Computed values

Calculations on Ni at the In position (NiIn) in cubic In₂O₃ (charge -1, spin 1, on the In site with 6 O at a mean 2.18 Å, about S6 symmetry, nucleus: In with 6 O at 2.11 to 2.25 Å, 3.81 Å from the atom with the most spin, mean of 6 alike) with r2SCAN on HSE06 geometries (remark: the isotropic part lacks core polarization) yield an A_iso(¹¹⁵In) of 8.08 MHz and a ¹¹⁵In dipolar hyperfine coupling T (A∥ = A_iso + 2T) of 0.68 MHz. Calculations on the In vacancy (VIn) in InGaZnO₄ (P2/m) (Ga and Zn ordered in rows, charge -2, spin 1/2, on the In site with 6 O at a mean 2.19 Å, about Cs symmetry, nucleus: In with 6 O at 2.13 to 2.23 Å, 5.07 Å from the atom with the most spin, mean of 2 alike) with r2SCAN on HSE06 geometries (remark: the isotropic part lacks core polarization) yield an A_iso(¹¹⁵In) of -8.48 MHz and a ¹¹⁵In dipolar hyperfine coupling T (A∥ = A_iso + 2T) of 0.25 MHz.